Relaxed structures from a DFT study of an ordered monolayer of the thiol C11H25NS (R-SH → RS* + H*, R = 11-aminoundecyl, H* on a surface anion) on bare GaN(10-10)

They can include metastable forms, forms that only their symmetry keeps from distorting, and reference structures, such as a clean host or a free molecule. Many lattices were held, and may come from another functional. Learned potentials proposed many of the starting structures, and made any amorphous part.

A slab (22 C, 24 Ga, 50 H, 26 N and 2 S atoms), relaxed in rev-vdW-DF2 with the first 24 atoms held:
124
Lattice="8.3763 4.5474 0 -2.4687 4.5474 0 0 0 48" pbc="T T F"
N 0.464 2.475 1
N 3.256 3.991 1
N 6.048 5.507 1
Ga 1.319 0.9 1.248
Ga 4.111 2.416 1.248
Ga 6.903 3.932 1.248
Ga -1.228 2.262 1.797
Ga 1.564 3.777 1.797
Ga 4.356 5.293 1.797
N -2.155 3.97 1.881
N 0.637 5.486 1.881
N 3.429 7.002 1.881
N -0.935 1.723 3.729
N 1.857 3.239 3.729
N 4.649 4.754 3.729
Ga -0.011 0.02 3.779
Ga 2.781 1.536 3.779
Ga 5.573 3.052 3.779
Ga 0.163 3.03 4.622
Ga 2.955 4.546 4.622
N -0.769 4.747 4.649
Ga 5.747 6.062 4.622
N 2.023 6.263 4.649
N 4.815 7.778 4.649
Ga 1.401 0.768 6.522
Ga 4.177 2.271 6.515
N 0.459 2.484 6.527
Ga 6.978 3.8 6.505
N 3.232 3.979 6.482
N 6.067 5.521 6.476
Ga 4.348 5.306 7.348
N 3.429 7.022 7.401
Ga 1.558 3.797 7.473
N 0.616 5.511 7.46
Ga 7.134 6.82 7.451
N 6.206 8.543 7.453
N 4.673 4.731 9.146
Ga -0.003 0.022 9.284
Ga 3.059 7.541 9.266
N 1.877 3.243 9.371
Ga 0.391 6.097 9.352
N 7.409 6.257 9.352
Ga 3.004 4.66 10.148
N -0.759 4.74 10.181
Ga 5.661 6.022 10.198
N 2.05 6.268 10.225
N 4.813 7.772 10.164
Ga 0.161 3.017 10.289
H -0.94 5.077 11.143
H 4.615 8.055 11.135
S 4.734 4.906 12.098
S 0.249 2.35 12.452
H 1.189 4.614 12.451
H 3.147 6.631 12.651
C 0.985 3.856 13.229
C 3.947 6.126 13.221
H 5.235 7.886 13.189
H 1.958 3.562 13.657
H -0.891 4.729 13.844
C 4.862 7.134 13.911
H 3.461 5.495 13.983
H 3.401 1.889 14.14
C 0.078 4.457 14.297
H 5.76 6.635 14.317
H 5.593 3.663 14.608
C 0.711 5.695 14.935
H 7.544 5.2 14.975
C 4.075 7.828 15.029
H -0.137 3.698 15.074
H 1.688 5.426 15.38
H 1.336 2.083 15.572
C 7.272 4.43 15.724
H 3.788 7.07 15.786
H 3.212 3.759 15.868
C 2.31 1.795 16.009
H 5.758 8.616 16.153
H 5.456 5.399 16.391
C 2.972 3.013 16.653
H -1.019 2.457 16.817
C 6.415 5.057 16.827
H -0.392 5.597 16.795
H 3.947 2.716 17.085
H 1.147 3.976 17.299
H 6.143 4.276 17.565
H 3.035 5.627 17.634
C 7.083 6.223 17.553
C 2.117 3.667 17.734
H -0.338 1.336 17.999
H 5.252 7.186 18.192
C 2.779 4.87 18.403
H 1.867 2.913 18.507
H -1.218 4.236 18.626
C 6.204 6.843 18.641
H 3.743 4.561 18.851
H 0.937 5.817 19.009
C -1.5 3.461 19.366
H 5.924 6.064 19.377
H 5.286 2.917 19.467
C 1.892 5.502 19.472
H -0.547 3.115 19.811
H 7.535 4.463 20.007
H 1.623 4.734 20.223
C 2.516 6.69 20.201
H 1.12 1.459 20.424
C 6.011 8.646 20.455
H 3.1 3.074 20.703
H 3.44 6.363 20.712
C 0.815 0.699 21.171
C 4.017 2.736 21.22
H 5.716 7.873 21.192
H 4.923 4.7 21.337
H -0.718 4.881 21.633
H 7.398 6.279 21.782
H 1.239 6.487 21.923
C 4.571 3.905 22.022
C -0.033 1.371 22.245
H 1.082 3.115 22.252
H 5.462 3.563 22.593
N 0.728 2.429 22.926
N 3.507 4.47 22.869
H -0.321 0.619 23.004
H 3.114 3.737 23.469
H 3.873 5.201 23.483
H 0.132 2.946 23.578

A slab (22 C, 24 Ga, 50 H, 26 N and 2 S atoms), relaxed in rev-vdW-DF2 with the first 24 atoms held:
124
Lattice="8.3763 4.5474 0 -2.4687 4.5474 0 0 0 48" pbc="T T F"
N 0.464 2.475 1
N 3.256 3.991 1
N 6.048 5.507 1
Ga 1.319 0.9 1.248
Ga 4.111 2.416 1.248
Ga 6.903 3.932 1.248
Ga -1.228 2.262 1.797
Ga 1.564 3.777 1.797
Ga 4.356 5.293 1.797
N -2.155 3.97 1.881
N 0.637 5.486 1.881
N 3.429 7.002 1.881
N -0.935 1.723 3.729
N 1.857 3.239 3.729
N 4.649 4.754 3.729
Ga -0.011 0.02 3.779
Ga 2.781 1.536 3.779
Ga 5.573 3.052 3.779
Ga 0.163 3.03 4.622
Ga 2.955 4.546 4.622
N -0.769 4.747 4.649
Ga 5.747 6.062 4.622
N 2.023 6.263 4.649
N 4.815 7.778 4.649
Ga 1.393 0.765 6.51
Ga 4.187 2.281 6.513
N 0.475 2.486 6.491
Ga 6.978 3.791 6.517
N 3.244 3.991 6.502
N 6.042 5.508 6.493
Ga -1.225 2.283 7.394
N -2.159 3.997 7.429
Ga 4.336 5.305 7.419
N 0.623 5.511 7.439
N 3.409 7.023 7.438
Ga 1.554 3.792 7.454
Ga 2.789 1.537 9.273
N -0.912 1.711 9.251
N 1.847 3.236 9.321
N 4.653 4.736 9.297
Ga 3.159 7.596 9.326
Ga 5.868 9.069 9.309
Ga 5.704 6.184 9.981
N -0.759 4.737 10.158
N 2.039 6.233 10.156
N 4.82 7.781 10.218
Ga 0.143 3.003 10.275
Ga 2.969 4.527 10.284
H -0.939 5.063 11.121
H 1.854 6.59 11.114
H 5.498 4.955 12.278
S 0.066 2.276 12.417
S 3.32 3.811 12.399
H 0.41 4.672 12.655
H 4.275 6.976 12.828
C 4.694 4.85 13.037
C -0.079 3.906 13.278
H -1.15 4.159 13.351
C 4.273 6.203 13.62
H 5.135 4.223 13.828
H 3.233 6.13 13.989
H 0.748 6.091 14.417
H 6.245 6.605 14.431
H 1.645 3.677 14.545
C 0.583 3.953 14.649
H 7.501 4.22 14.65
C 5.193 6.609 14.777
C 0.462 5.373 15.211
H 0.123 3.215 15.332
H 1.87 1.048 15.437
C 4.86 7.966 15.395
H 6.248 3.455 15.642
H 5.129 5.83 15.563
H 3.857 3.238 16.132
H 2.383 5.459 16.206
H -1.631 3.605 16.442
C 1.318 5.648 16.445
H -0.292 1.315 16.46
C 5.667 8.26 16.661
C 3.62 2.532 16.954
H 2.553 2.709 17.196
C 7.88 5.103 17.24
H 1.061 4.936 17.255
H 5.438 7.492 17.426
H 6.807 5.211 17.491
H 4.482 5.014 17.901
H 3.078 7.274 17.924
C 4.477 2.864 18.174
H 0.354 3.006 18.23
H -1.047 5.278 18.227
C 0.35 0.861 18.475
C 4.251 4.281 18.701
H 3.176 4.419 18.927
C 0.127 2.269 19.025
H 1.795 6.688 18.985
H 0.131 0.115 19.265
H -0.945 2.407 19.264
H 6.151 4.472 19.717
H 5.067 6.749 19.685
C 5.076 4.602 19.947
H 1.059 4.729 19.935
H 2.041 2.414 20.033
C 0.971 2.589 20.259
C 4.838 6.014 20.482
H 4.845 3.858 20.734
C 0.787 4.026 20.744
H 3.764 6.148 20.716
H -0.284 4.213 20.959
H 0.712 1.882 21.073
H 5.583 8.472 21.416
H 6.747 6.216 21.489
C 5.671 6.338 21.723
H 2.684 4.154 21.767
C 1.62 4.365 21.976
C 5.431 7.749 22.248
N 1.5 5.792 22.307
H 5.45 5.615 22.531
H 0.524 6.033 22.504
H 4.375 7.852 22.554
H 1.325 3.687 22.811
H 2.039 6.021 23.146
H -1.12 3.519 23.159
N 6.268 8.023 23.424
H -2.348 4.376 23.845

A slab (22 C, 24 Ga, 50 H, 26 N and 2 S atoms), relaxed in rev-vdW-DF2 with the first 24 atoms held:
124
Lattice="-8.053 1.5158 0 -0.3234 -6.0632 0 0 0 48" pbc="T T F"
N -2.652 -5.104 1
N -7.912 -2.072 1
N -5.12 -0.557 1
Ga -7.057 -3.647 1.248
Ga -4.265 -2.131 1.248
Ga -1.473 -0.616 1.248
Ga -1.551 -3.802 1.797
Ga -6.812 -0.77 1.797
Ga -4.02 0.746 1.797
N -5.271 -3.609 1.881
N -2.479 -2.093 1.881
N -7.74 0.939 1.881
N -1.259 -4.341 3.729
N -6.519 -1.309 3.729
N -3.727 0.207 3.729
Ga -0.334 -6.043 3.779
Ga -5.595 -3.012 3.779
Ga -2.803 -1.496 3.779
Ga -2.953 -4.549 4.622
N -6.677 -4.348 4.649
N -3.885 -2.832 4.649
Ga -8.214 -1.517 4.622
N -1.093 -1.316 4.649
Ga -5.422 -0.001 4.622
N -2.653 -5.094 6.522
Ga -6.984 -3.782 6.514
Ga -4.188 -2.27 6.509
N -7.931 -2.072 6.487
Ga -1.402 -0.747 6.514
N -5.109 -0.55 6.478
N -5.266 -3.593 7.41
Ga -6.825 -0.741 7.367
Ga -4.034 0.754 7.442
N -7.769 0.973 7.432
Ga -1.552 -3.788 7.464
N -2.49 -2.069 7.457
N -6.493 -1.325 9.16
Ga -8.323 -4.511 9.322
Ga -5.622 -3.063 9.269
Ga -2.801 -1.502 9.293
N -3.746 0.188 9.336
N -1.249 -4.324 9.38
N -6.674 -4.316 10.189
N -3.881 -2.843 10.175
Ga -8.107 -1.489 10.201
N -1.072 -1.343 10.187
Ga -5.539 0.072 10.163
Ga -2.976 -4.568 10.282
H -4.123 -2.546 11.132
H -1.228 -0.984 11.146
S -6.465 -1.299 12.015
S -2.939 -5.337 12.425
H -1.627 -3.292 12.644
H -7.66 -4.451 13.074
C -2.2 -3.926 13.345
H -3.926 -2.605 13.418
H -5.957 -4.754 13.452
C -6.886 -0.46 13.586
C -6.666 1.04 13.741
H -7.937 -0.713 13.794
H -1.466 -4.365 14.04
C -3.21 -3.081 14.117
H -1.899 -1.373 14.281
H -6.279 -0.988 14.338
H -3.811 -3.742 14.77
H -7.744 -2.608 15.044
C -2.502 -2.013 14.954
H -4.114 -0.579 15.071
C -7.247 -4.703 15.221
H -6.041 -2.914 15.392
H -7.951 1.041 15.484
C -7.068 -3.248 15.636
H -1.788 -2.509 15.643
C -3.436 -1.115 15.764
H -6.255 0.732 15.838
H -2.355 -5.545 15.955
H -4.077 -1.738 16.419
C -2.672 -0.1 16.616
H -4.562 -4.679 16.78
H -7.989 -0.969 17
C -7.344 -3.032 17.125
H -6.26 -1.164 17.294
H -1.976 -0.643 17.289
H -0.297 -4.939 17.368
C -3.887 -5.245 17.451
C -7.253 -1.573 17.567
H -2.428 -3.66 17.675
H -6.637 -3.641 17.72
H -4.221 0.204 18.098
C -3.097 -4.264 18.32
H -4.61 -2.725 18.462
H -2.432 -4.835 18.998
H -0.172 -0.864 18.965
C -3.978 -3.326 19.145
C -7.483 -1.377 19.065
H -6.478 0.539 19.166
H -0.406 -3.326 19.349
H -2.475 -1.803 19.442
C -7.434 0.087 19.498
H -6.725 -1.953 19.627
H -4.683 -3.927 19.755
C -3.188 -2.388 20.058
H -4.695 -0.838 20.149
H -2.572 -2.986 20.758
H -0.732 -5.306 20.871
C -4.073 -1.427 20.852
C -7.597 0.289 21.005
H -7.03 -3.796 21.057
H -2.533 0.06 21.098
H -0.473 -1.721 21.342
C -7.958 -4.299 21.4
H -4.779 -1.996 21.488
H -6.768 -0.215 21.537
C -3.277 -0.47 21.731
H -4.982 -5.01 21.808
H -2.703 -1.052 22.474
N -4.166 0.441 22.466
H -7.61 -2.076 22.839
C -8.128 -4.073 22.898
H -3.941 -5.007 23.073
N -0.335 -4.166 23.177
H -0.623 -0.102 23.255
H -7.24 -4.479 23.427
H -0.396 -4.002 24.184

A slab (11 C, 16 Ga, 25 H, 17 N and 1 S atoms), relaxed in rev-vdW-DF2 with the first 16 atoms held:
70
Lattice="5.5842 3.0316 0 -2.4687 4.5474 0 0 0 48" pbc="T T F"
N 0.464 2.475 1
N 3.256 3.991 1
Ga 1.319 0.9 1.248
Ga 4.111 2.416 1.248
Ga -1.228 2.262 1.797
Ga 1.564 3.777 1.797
N -2.155 3.97 1.881
N 0.637 5.486 1.881
N -0.935 1.723 3.729
N 1.857 3.239 3.729
Ga -0.011 0.02 3.779
Ga 2.781 1.536 3.779
Ga 0.163 3.03 4.622
Ga 2.955 4.546 4.622
N -0.769 4.747 4.649
N 2.023 6.263 4.649
Ga 1.394 0.76 6.519
Ga 4.187 2.277 6.514
N 0.459 2.479 6.501
N 3.256 3.992 6.49
Ga 1.564 3.803 7.41
Ga 4.333 5.307 7.417
N 0.629 5.514 7.434
N 3.408 7.024 7.438
N 1.882 3.231 9.284
Ga -2.436 4.562 9.325
N 4.641 4.732 9.301
Ga 0.295 6.043 9.32
Ga 0.101 3.156 9.951
N -0.77 4.751 10.209
N 2.039 6.237 10.155
Ga 2.956 4.531 10.288
H 1.834 6.566 11.118
H -0.189 1.631 12.427
S 3.135 3.741 12.389
H -1.536 3.738 12.61
C 4.523 4.707 13.11
C -1.386 3.112 13.51
H 0.696 3.637 13.81
H 1.905 1.243 13.915
H 4.814 4.127 14.001
H 3.246 6.159 14.07
C -0.258 3.695 14.367
C -0.483 5.139 14.807
H 1.599 5.564 15.176
H 1.019 0.672 15.344
H -0.125 3.058 15.264
H 2.874 3.218 15.293
C 0.635 5.654 15.712
C 2.913 2.549 16.175
H 0.724 4.998 16.599
H 3.931 5.114 16.635
H 1.927 2.649 16.67
H 4.998 2.84 16.673
C 4.006 3.009 17.138
C 3.887 4.477 17.54
H -0.624 3.978 17.942
H 3.974 2.371 18.041
H 2.89 4.664 17.984
H 0.385 1.664 18.092
C -0.611 1.89 18.52
C -0.683 3.376 18.867
H -1.669 3.605 19.317
H -0.689 1.284 19.446
H 1.406 3.576 19.372
C 0.424 3.826 19.813
N 0.377 5.283 20.012
H -0.535 5.563 20.385
H 1.082 5.586 20.687
H 0.345 3.247 20.761

A slab (11 C, 16 Ga, 25 H, 17 N and 1 S atoms), relaxed in rev-vdW-DF2 with the first 16 atoms held:
70
Lattice="5.5842 3.0316 0 -2.4687 4.5474 0 0 0 48" pbc="T T F"
N 0.464 2.475 1
N 3.256 3.991 1
Ga 1.319 0.9 1.248
Ga 4.111 2.416 1.248
Ga -1.228 2.262 1.797
Ga 1.564 3.777 1.797
N -2.155 3.97 1.881
N 0.637 5.486 1.881
N -0.935 1.723 3.729
N 1.857 3.239 3.729
Ga -0.011 0.02 3.779
Ga 2.781 1.536 3.779
Ga 0.163 3.03 4.622
Ga 2.955 4.546 4.622
N -0.769 4.747 4.649
N 2.023 6.263 4.649
Ga 1.387 0.755 6.517
Ga 4.193 2.283 6.516
N 0.441 2.465 6.494
N 3.273 4.005 6.494
Ga 1.556 3.792 7.365
N 0.632 5.506 7.409
Ga 4.344 5.311 7.467
N 3.408 7.028 7.466
N 1.871 3.215 9.179
Ga 0.278 6.03 9.275
N -0.929 1.717 9.406
Ga -2.408 4.573 9.357
Ga 0.186 3.161 10.132
Ga 2.895 4.506 10.21
N -0.75 4.763 10.237
N 2.023 6.247 10.159
H 1.814 6.536 11.125
S 2.143 3.468 12.172
H 3.448 6.177 12.594
H 1.013 5.496 12.868
C 1.834 4.89 13.288
C 3.08 5.734 13.541
H 1.185 0.674 13.817
H 3.898 5.087 13.909
H 4.426 2.916 14.184
H 1.466 4.459 14.234
C 2.811 6.858 14.543
C -1.56 4.727 14.768
H -0.692 4.1 15.053
H 2.227 2.59 15.21
H 2.491 6.421 15.509
H -0.173 1.88 15.557
C 0.673 1.23 15.852
C 1.895 2.097 16.143
H 0.271 5.997 16.453
H 3.148 4.564 16.592
H 0.35 0.728 16.785
H 0.785 3.781 16.92
C 1.64 3.146 17.224
C 2.848 4.032 17.517
H 3.713 3.397 17.788
H -1.483 3.412 17.942
H 1.317 2.647 18.159
H 1.716 5.667 18.363
C 2.598 5.05 18.63
C 3.792 5.966 18.893
H -0.925 2.339 19.234
H -0.622 5.333 19.286
H 5.086 3.093 19.592
H 2.326 4.515 19.56
C -2.083 4.031 19.922
N -0.99 4.978 20.173
H -0.21 4.502 20.634
H 3.223 6.606 20.887

A slab (11 C, 16 Ga, 25 H, 17 N and 1 S atoms), relaxed in rev-vdW-DF2 with the first 16 atoms held:
70
Lattice="0.3234 6.0632 0 -5.2608 3.0316 0 0 0 48" pbc="T T F"
N -4.797 5.507 1
N -2.005 7.022 1
Ga -3.942 3.932 1.248
Ga -1.15 5.448 1.248
Ga -1.228 2.262 1.797
Ga -3.697 6.809 1.797
N -2.155 3.97 1.881
N -4.624 8.518 1.881
N -0.935 1.723 3.729
N -3.404 6.27 3.729
Ga -0.011 0.02 3.779
Ga -2.48 4.567 3.779
N -3.561 3.231 4.649
N -0.769 4.747 4.649
Ga -5.098 6.062 4.622
Ga -2.306 7.578 4.622
Ga -3.865 3.788 6.52
Ga -1.077 5.316 6.513
N -4.784 5.512 6.492
N -2.022 7.024 6.495
Ga -1.24 2.291 7.375
N -2.167 4.017 7.446
N -4.637 8.517 7.425
Ga -3.703 6.813 7.46
N -0.925 1.69 9.17
Ga -5.207 3.037 9.284
Ga -2.519 4.529 9.337
N -3.408 6.267 9.421
Ga -2.61 1.647 10.164
Ga 0.085 2.966 10.215
N -3.581 3.245 10.215
N -0.752 4.727 10.185
H -0.894 5.063 11.149
S -1.02 1.825 12.119
H -2.19 3.902 12.599
H -3.58 8.251 12.781
C -1.956 2.994 13.181
C -3.253 2.349 13.661
H -1.303 3.265 14.026
H -2.714 7.419 14.099
H -0.392 5.577 14.168
H -4.151 4.225 14.256
C -3.993 3.214 14.682
C 0.239 5.653 15.074
H -4.875 7.65 15.445
H -3.367 3.345 15.586
H -2.498 5.819 15.619
H -0.959 1.443 15.767
C -0.497 6.469 16.135
C -1.854 5.881 16.517
H -1.716 4.836 16.857
H -0.188 0.49 17.039
H -4.587 6.076 17.089
H -2.7 7.725 17.275
C -2.575 6.675 17.606
C -3.937 6.095 17.985
H -3.815 5.045 18.312
H -1.4 3.385 18.475
H -1.931 6.719 18.506
H -4.681 7.953 18.821
C -4.636 6.881 19.095
C -0.785 3.34 19.392
H -0.736 2.271 19.679
H -4.022 6.825 20.017
H -1.472 5.203 20.236
C -1.493 4.127 20.489
N -2.902 3.72 20.594
H -2.973 2.708 20.737
H -0.924 4.014 21.439
H -3.357 4.166 21.394

A slab (22 C, 40 Ga, 50 H, 42 N and 2 S atoms), relaxed in rev-vdW-DF2 with the first 40 atoms held:
156
Lattice="-2.1454 10.6106 0 -8.053 1.5158 0 0 0 48" pbc="T T F"
N -2.328 0.959 1
N -7.589 3.991 1
N -4.797 5.507 1
N -2.005 7.022 1
N -7.266 10.054 1
Ga -6.734 2.416 1.248
Ga -3.942 3.932 1.248
Ga -1.15 5.448 1.248
Ga -6.411 8.479 1.248
Ga -3.619 9.995 1.248
Ga -1.228 2.262 1.797
Ga -6.489 5.293 1.797
Ga -3.697 6.809 1.797
Ga -8.957 9.841 1.797
Ga -6.165 11.357 1.797
N -4.948 2.455 1.881
N -2.155 3.97 1.881
N -7.416 7.002 1.881
N -4.624 8.518 1.881
N -9.885 11.549 1.881
N -0.935 1.723 3.729
N -6.196 4.754 3.729
N -3.404 6.27 3.729
N -8.665 9.302 3.729
N -5.873 10.818 3.729
Ga -0.011 0.02 3.779
Ga -5.272 3.052 3.779
Ga -2.48 4.567 3.779
Ga -7.74 7.599 3.779
Ga -4.948 9.115 3.779
Ga -2.63 1.514 4.622
N -6.354 1.715 4.649
N -3.561 3.231 4.649
Ga -7.89 4.546 4.622
Ga -5.098 6.062 4.622
N -8.822 6.263 4.649
Ga -2.306 7.578 4.622
N -6.03 7.778 4.649
N -3.238 9.294 4.649
Ga -7.567 10.609 4.622
N -2.326 0.971 6.503
Ga -6.652 2.274 6.522
Ga -3.87 3.791 6.525
N -7.59 3.988 6.492
N -4.8 5.514 6.504
Ga -9.124 6.824 6.514
N -2.008 7.022 6.489
Ga -6.332 8.334 6.519
Ga -3.549 9.862 6.511
N -7.267 10.054 6.498
Ga -4.038 0.781 7.391
Ga -1.223 2.294 7.422
N -4.966 2.486 7.447
N -2.163 4.002 7.432
Ga -6.509 5.298 7.422
Ga -3.699 6.835 7.416
N -7.43 7.021 7.432
N -4.632 8.55 7.44
Ga -8.98 9.854 7.403
N -9.909 11.568 7.427
Ga -8.019 1.527 9.3
N -0.912 1.71 9.306
Ga -2.502 4.537 9.313
N -6.224 4.733 9.302
N -3.388 6.273 9.303
Ga -7.692 7.589 9.315
Ga -4.966 9.059 9.326
N -8.663 9.277 9.266
N -5.851 10.791 9.312
Ga -5.269 3.037 9.402
Ga -2.697 1.67 9.967
Ga -5.178 6.173 9.965
Ga -7.649 10.727 9.963
N -8.814 6.25 10.134
N -6.365 1.706 10.196
N -3.567 3.256 10.203
N -6.033 7.781 10.222
N -3.226 9.27 10.156
Ga -7.9 4.532 10.318
Ga -2.277 7.559 10.273
H -8.988 6.576 11.102
H -3.361 9.563 11.134
H -7.936 1.929 12.115
H -2.306 1.339 12.219
S -1.604 7.113 12.367
S -7.693 4.306 12.541
H -3.561 4.698 12.489
H -4.013 7.149 12.813
H -4.232 9.512 12.768
C -0.243 1.097 12.902
C -1.749 1.023 13.138
C -3.138 6.678 13.294
H -6.496 10.633 13.327
H -6.379 8.202 13.424
C -3.347 5.175 13.465
C -4.361 10.25 13.584
H -5.065 2.956 13.695
H -7.78 2.309 13.825
H -2.41 4.714 13.827
H -2.039 1.784 13.886
H -5.41 5.398 14.09
C -5.808 10.186 14.074
H -3.026 7.162 14.28
C -4.489 4.901 14.448
C -6.229 8.746 14.378
H -3.698 9.9 14.398
H -8.119 6.689 14.497
C -4.79 3.417 14.664
H -8.321 9.151 14.771
H -6.4 1.219 14.949
H -5.393 8.235 14.895
H -3.878 2.897 15.015
H -5.905 10.808 14.985
C -7.478 8.614 15.245
H -6.815 3.765 15.301
H -4.242 5.365 15.423
C -7.858 7.151 15.469
C -5.928 3.211 15.667
H -1.54 3.485 15.708
H -6.965 6.6 15.825
C -6.311 1.75 15.918
H -2.257 8.785 15.867
H -1.852 5.955 16.1
H -0.362 0.675 16.168
H -7.3 9.111 16.219
H -5.504 1.233 16.47
C -9.002 6.94 16.459
H -5.659 3.691 16.63
C -7.626 1.613 16.691
C -1.287 3.949 16.683
H -4.169 7.272 16.695
H -3.045 1.825 16.838
C -2.19 9.264 16.865
H -8.437 4.931 17.04
H -4.3 9.738 17.032
H -3.327 4.29 17.337
H -8.743 7.41 17.429
H -9.479 10.204 17.42
H -6.031 5.853 17.591
C -3.54 9.143 17.576
H -7.52 2.088 17.686
C -2.435 3.726 17.668
C -4.022 7.699 17.707
C -2.81 2.25 17.833
H -6.081 8.255 18.061
H -1.94 1.681 18.204
H -3.248 7.077 18.192
H -4.746 2.544 18.455
N -5.762 6.16 18.531
C -5.324 7.564 18.492
H -3.465 9.6 18.582
N -3.944 1.965 18.721
H -2.166 4.146 18.657
H -6.598 6.061 19.113
H -5.157 7.892 19.532
H -3.713 2.232 19.681

A slab (22 C, 40 Ga, 50 H, 42 N and 2 S atoms), relaxed in rev-vdW-DF2 with the first 40 atoms held:
156
Lattice="-2.1454 10.6106 0 -8.053 1.5158 0 0 0 48" pbc="T T F"
N -2.328 0.959 1
N -7.589 3.991 1
N -4.797 5.507 1
N -2.005 7.022 1
N -7.266 10.054 1
Ga -6.734 2.416 1.248
Ga -3.942 3.932 1.248
Ga -1.15 5.448 1.248
Ga -6.411 8.479 1.248
Ga -3.619 9.995 1.248
Ga -1.228 2.262 1.797
Ga -6.489 5.293 1.797
Ga -3.697 6.809 1.797
Ga -8.957 9.841 1.797
Ga -6.165 11.357 1.797
N -4.948 2.455 1.881
N -2.155 3.97 1.881
N -7.416 7.002 1.881
N -4.624 8.518 1.881
N -9.885 11.549 1.881
N -0.935 1.723 3.729
N -6.196 4.754 3.729
N -3.404 6.27 3.729
N -8.665 9.302 3.729
N -5.873 10.818 3.729
Ga -0.011 0.02 3.779
Ga -5.272 3.052 3.779
Ga -2.48 4.567 3.779
Ga -7.74 7.599 3.779
Ga -4.948 9.115 3.779
Ga -2.63 1.514 4.622
N -6.354 1.715 4.649
N -3.561 3.231 4.649
Ga -7.89 4.546 4.622
Ga -5.098 6.062 4.622
N -8.822 6.263 4.649
Ga -2.306 7.578 4.622
N -6.03 7.778 4.649
N -3.238 9.294 4.649
Ga -7.567 10.609 4.622
N -2.32 0.959 6.48
Ga -6.666 2.278 6.524
Ga -3.862 3.796 6.511
N -7.604 3.999 6.517
N -4.797 5.507 6.487
Ga -9.123 6.819 6.528
N -1.994 7.028 6.516
Ga -6.342 8.344 6.509
Ga -3.533 9.849 6.517
N -7.278 10.055 6.482
Ga -4.032 0.772 7.368
Ga -1.258 2.26 7.438
N -4.951 2.492 7.42
Ga -6.49 5.324 7.411
Ga -3.71 6.813 7.409
N -4.639 8.521 7.408
Ga -8.956 9.882 7.437
N -9.905 11.582 7.448
N -2.175 3.986 7.456
N -7.423 7.04 7.453
N -5.861 10.789 9.165
Ga -5.309 3.009 9.296
Ga -2.425 4.559 9.342
N -6.172 4.758 9.281
N -3.407 6.241 9.293
Ga -7.756 7.562 9.342
Ga -4.895 9.112 9.263
N -0.976 1.683 9.375
N -8.615 9.306 9.375
Ga -10.183 12.108 9.399
Ga -7.949 4.655 9.98
Ga -2.376 7.698 9.981
Ga -2.718 1.447 10.226
N -6.352 1.738 10.183
N -3.556 3.206 10.186
N -8.812 6.258 10.229
N -6.004 7.778 10.163
N -3.258 9.285 10.201
Ga -7.535 10.761 10.163
Ga -5.095 6.059 10.278
H -6.135 8.124 11.123
H -3.735 3.506 11.157
S -5.858 10.914 12.112
H -6.126 2.146 12.421
S -4.808 5.391 12.418
H -7.352 7.186 12.465
H -4.93 7.75 13.033
H -3.791 2.425 13.283
C -4.33 1.47 13.406
C -5.836 1.702 13.387
C -5.412 6.827 13.4
H -9.043 8.92 13.411
H -8.51 11.342 13.446
H -7.836 3.634 13.453
C -6.929 6.978 13.465
H -7.38 6.017 13.769
H -6.725 8.987 14.25
H -0.356 0.7 14.343
H -4.006 1.031 14.365
C -7.724 3.084 14.41
H -1.385 6.024 14.438
H -5.014 6.65 14.412
C -7.331 8.08 14.449
C -8.813 8.453 14.392
C -6.276 2.611 14.537
H -1.643 3.527 14.491
H -2.802 8.853 14.511
H -5.618 3.5 14.562
H -6.14 2.089 15.505
H -2.219 2.159 15.453
C -1.512 3.009 15.463
H -3.478 4.981 15.549
H -3.266 7.464 15.5
H -7.078 7.766 15.48
C -2.602 8.349 15.478
C -9.202 9.403 15.524
H -8.535 10.287 15.503
C -8.138 3.992 15.568
H -7.433 4.845 15.629
H -4.585 10.294 15.604
H -8.028 3.443 16.525
H -4.011 3.59 16.495
C -3.328 4.461 16.516
H -9 8.903 16.492
C -1.885 3.964 16.598
H -1.196 4.83 16.59
H -5.304 6.424 16.593
H -5.11 8.902 16.557
C -2.976 9.285 16.627
C -4.424 9.77 16.567
H -2.295 10.158 16.622
H -4.237 1.121 16.654
H -5.855 5.02 17.521
C -5.168 5.887 17.55
H -1.729 3.454 17.57
H -2.8 8.767 17.592
H -6.943 10.336 17.59
C -6.252 11.2 17.617
C -3.728 5.388 17.665
H -3.037 6.253 17.695
C -4.812 10.697 17.72
H -1.973 0.95 17.751
H -5.966 2.613 17.774
H -7.618 6.537 18.431
N -6.954 7.318 18.449
H -6.564 1.363 18.645
H -3.598 4.856 18.627
N -5.861 2.108 18.659
C -5.592 6.81 18.686
H -4.912 7.68 18.727
H -4.674 10.164 18.682
C -4.512 1.535 18.753
H -3.794 2.373 18.805
H -7.249 7.928 19.216
H -5.481 6.27 19.65
H -4.435 1.007 19.721
